Simulation summary

## wurtzite AlN co-doped with Zn (16.7% of cation sites) and Ta (8.33% of cation sites), stress-free, Al₃₆Zn₈Ta₄N₄₈ SQS supercell, one configuration
LDA results
clamped static relative permittivity perpendicular to the c axis: 9.32
static relative permittivity εr along c at constant strain: 11.24

## MoF₆ adsorbate on Mo₅Si₃(110), Si-terminated
detailed balance with unit sticking on rev-vdW-DF2 results
remark: this method missed its lab check on binding energies
log10 k_des (s⁻¹) at 200 °C: -0.5
log10 k_des (s⁻¹) at 300 °C: 2.2
log10 k_des (s⁻¹) at 400 °C: 4.1

## P substituting for Ni at the Σ3 (112)[1-10] symmetric tilt grain boundary in CsCl-type NiAl, one solute atom per 0.80 nm²
r2SCAN results
remark: not checked against measurements
Rice-Wang strengthening energy per solute atom (positive = strengthening, negative = embrittling), solute in its most stable site on either fracture surface: -2.57 eV
areal change in separation energy caused by the solute, for the most favorable site on either fracture surface: -0.51 J m⁻²
solute segregation energy to the free surface of NiAl, substitutional bulk reference, most favourable site on either fracture surface (negative favours segregation): -3.37 eV

## amorphous InGaZnO4 of low density (5.24 g/cm³), Zn atom (bonded to 4 O; 2.80 Å from the defect) at interstitial H (charge +1; as a hydroxyl; nearest metals Zn at 2.4 Å, In at 2.6 Å, Zn at 2.6 Å, Zn at 2.8 Å and In at 2.9 Å)
r2SCAN results
remark: not checked against measurements; a learned potential made the glass; without the cell's charged background, about 0.2 eV higher per unit of positive charge; with the core hole its sign may differ
initial-state Zn 1s core-level binding energy shift relative to the Zn average in the defect-free film: 0.08 eV
initial-state chemical shift of the Zn 1s XPS binding energy from the same atom's defect-free value: 0.17 eV

## gas-phase dissociative ionization e⁻ + InCl(OiPr) → In(OiPr) + Cl⁺ + 2 e⁻
ωB97M-V//ωB97X-D3(BJ) results
remark: not checked against measurements
reaction threshold energy from thermochemistry at 0 K: 15.05 eV

## gas-phase reaction Ru(chd)(CO)2 + HOSiH2OSiH2OH → RuH(OSiH2OSiH2OH)(chd)(CO)2, second reactant: a molecular model of a pair of neighbouring silanols; surface modeled: silica; chd: 1,3-cyclohexadiene
ωB97X-D3(BJ) results
Ru Hirshfeld charge (first reactant): 0.30 e
H–O bond length (reacting bond, second reactant): 0.97 Å
MBO of the reacting H–O bond in reactant 2: 0.93

## GaAs (gallium arsenide), vacancy–H complex (Va_Ga–Hᵢ), charge 0, spin 1, about Cs symmetry, nucleus: As with 3 Ga at 2.44 to 2.47 Å, 3.68 Å from the atom with the most spin
PBEsol on HSE06 geometries results
remark: the ground state is unsure; not a gapped ground state in this method; the isotropic part lacks core polarization; in a test radical the isotropic part was over 25% off the all-electron value
⁷⁵As isotropic hyperfine coupling constant a_iso: 103 MHz
⁷⁵As anisotropic HFCC (A∥ − A_iso)/2: 16.8 MHz

## orthorhombic Hf0.5Zr0.5O2(100) on amorphous SiO2, O atom (bonded to 1 Si at 1.65 Å, 1 Hf at 2.22 Å and 1 Zr at 2.30 Å; 3.8 Å from the defect's centre; at the interface) at an O vacancy (charge +2; 0.4 Å into the orthorhombic Hf0.5Zr0.5O2 from the interface) in a stack
HSE06 results
remark: one small model of the interface; the alloy is an ordered stand-in; atoms move off their sites
ground-state intrinsic atomic orbital charge q_IAO of O: -0.88 e

## 4H-silicon carbide, vacancy–vacancy complex (Va_C–Va_C), at the h site of C and the k site of C, spin moment 0 μB in charge state +2 and 1 μB in charge state +1
HISS + one-dimensional multiphonon theory with HSE06 coupling results
remark: from an extrapolated curve; other routes probably dominate; such values missed their lab check badly, and real capture can be far faster
direct multiphonon-emission cross section for conduction-band electron capture at 300 K, q = +2: 1.1e-21 cm²

## polar o-phase (Pca21) Hf₀.₅Zr₀.₅O₂ (011) film with 8 layers of metal ions and vacuum on both sides, polar axis c, Hf and Zr in alternate planes, with 2 × (F⁻ added on the positive face and O replaced by F on the negative face) per 37 Å² cell, faces named by its polarization as cut
PBEsol on r2SCAN+rVV10 geometries results
remark: not checked against measurements
ΔE_bulk of the parent phase relative to the m-phase (P21/c): 55.2 meV per cation

## gaseous PtF3⁻, anion of: platinum trifluoride
ωB97M-V//ωB97X-D3(BJ) results
ground-state spin multiplicity (2S + 1): 1

## the gas-phase dissociation HfCp2H2 → HfCpH2 + Cp
PBE0-D3(BJ)//ωB97X-D3(BJ) results
remark: not checked against measurements
D_0: 4.81 eV

## gas-phase reaction CoCp(CO)2 + NH3 → Co(NH2)(CO)2 + CpH
transition-state theory on ωB97M-V results
remark: not checked against measurements; the products need a change of spin; the barrier from the reactants' complex may be much higher
log10 of the pseudo-first-order rate coefficient (s⁻¹) at 200 °C under 100 Pa of the co-reactant: -18.9
log10 of the pseudo-first-order rate coefficient (s⁻¹) at 300 °C under 100 Pa of the co-reactant: -15.2
log10 of the pseudo-first-order rate coefficient (s⁻¹) at 400 °C under 100 Pa of the co-reactant: -12.5

## gas-phase dissociative ionization e⁻ + tBuCl → CH3CCl(CH2)CH3⁺ (rearranged) + H + 2 e⁻, parent molecule: tert-butyl chloride
ωB97M-V//ωB97X-D3(BJ) results
reaction threshold energy from thermochemistry at 0 K: 11.22 eV

## clean Cu(111) surface, full inhibitor layer of trimethoxy(phenyl)silane (bound by SiPh(OMe)3 → SiC9H13O3* + ½ H2), in-plane cell area 1.48 nm², areal density of 2.0 molecules/nm²
r2SCAN+rVV10 results
remark: the full layer is unfavourable at 200 °C and 100 Pa; this layer may not form
work function φ: 3.17 eV

## F-bearing a-HfO₂ + 0.8 HF(ads)/nm² in a rearranged geometry, 1.20 nm² surface cell
r2SCAN+rVV10 results
remark: from a provisional projection; one patch of a glass that a learned potential made
mean ICOHP per H–O bond, added H with 1 O neighbours: -9.46 eV
average H–O ICOBI of added H atoms coordinated to 1 O: 0.79